Calculated properties

Formula, Case, Theory, Remark, Transition-state energy relative to the separated reactants [eV], Activation energy Ea referenced to the adsorbed state [eV], "Transition-state energy difference between the inhibited and uninhibited surfaces (inhibited − uninhibited, each at its best site) [eV]"
amorphous SiO₂ with 4.1 OH/nm², "reaction O-H* + RuO4 → O-RuO3(OH)* at a full inhibitor layer of octylphosphonic acid (bound by OctPO3H2 + OH* → PC8H18O3* + H2O; 4.1 per nm²), less one molecule per cell,, supercell area of 1.45 nm²", HSE06-D3(BJ)//r2SCAN+rVV10, not checked against measurements; an unconfirmed saddle; one patch of a glass that a learned potential made; the reference layer relaxed to a lower form; the slab has a lower form, 1.07, 1.65, 0.27
bare Ru(0001), "reaction Ru(dmbd)(CO)3 → C9H9O3Ru* + H* (by C-H scission; Ru(dmbd)(CO)3 = tricarbonyl(2,3-dimethylbutadiene)ruthenium) at a full inhibitor layer of 3-hexyne (bound by hexyne → C6H9* + ½ H2; 3.2 per nm²), 1.57 nm² cell", r2SCAN+rVV10, "not checked against measurements; the inhibitors move aside, over an unknown barrier", 1.65, 2.15, 5.51
a-Si₃N₄ with an areal density of 4.3 per nm² for NH₂ and 4.3 per nm² for NH, "reaction WF6 → WF5* + F* at a full inhibitor layer of acetylacetone (enol) (bound by Hacac + NH2* → C5H7O2* + NH3; 3.4 per nm²), less one molecule per cell,, supercell area of 1.16 nm²", HSE06-D3(BJ)//r2SCAN+rVV10, not checked against measurements; an unconfirmed saddle; its edge-sharing tetrahedra may be unusually reactive; one patch of a glass that a learned potential made; the slab has a lower form, 1.29, 1.71, 1.78
bare W(110), "reaction Hf(NMe2)4 → Hf(NMe2)3* + NMe2* (Hf(NMe2)4 = tetrakis(dimethylamido)hafnium) at a full inhibitor layer of hexanethiol (bound by HexSH → C6H13S* + ½ H2; 6.1 per nm²), less one molecule per cell,, 1.48 nm² cell", optB88-vdW//r2SCAN+rVV10, "not checked against measurements; from a constrained structure, not a true saddle; the reference layer relaxed to a lower form", 6.48, 7.51, 9.44